Simulation summary

rev-vdW-DF2 gives SiH₃SiH₂SiH₂ adsorbed on the Si-terminated HfSi(210) surface (b < c < a) (remark: an adsorbate has partly split) a nearest-neighbor distance from adsorbate Si to surface Si of 2.41 Å, a shortest Si–Hf bond length between adsorbate and surface of 2.77 Å, a shortest H–Hf bond length between adsorbate and surface of 2.00 Å, a longest silicon-hydrogen bond length in the adsorbate of 1.62 Å and a largest Si-Si bond length inside the adsorbate of 2.81 Å.

rev-vdW-DF2 gives SiH4 adsorbed on Si-terminated NbSi2(10-12) precovered with 5.2 I per nm² (1.53 nm² cell) (remark: the layer rearranges into a higher form than its reference, and a lower one may exist) a nearest-neighbor distance from adsorbate Si to surface Si of 2.49 Å, a shortest Si–Nb bond length between adsorbate and surface of 2.60 Å, a shortest H–Nb bond length between adsorbate and surface of 1.89 Å, a shortest H–Si bond length between adsorbate and surface of 1.68 Å and a longest silicon-hydrogen bond length in the adsorbate of 1.84 Å.

rev-vdW-DF2 predicts that SiHCl₂/NiSi₂(111) (Si-terminated, Si precoverage 15.6 nm⁻²) (1.15 nm² surface supercell) (remark: the surface itself rearranges; the layer rearranges into a lower form than its reference) has a nearest-neighbor distance from adsorbate Si to surface Si of 2.34 Å, a length of the Cl–Si bond in the adsorbed state of 2.07 Å and a length of the Si–H bond in the adsorbed state of 1.49 Å.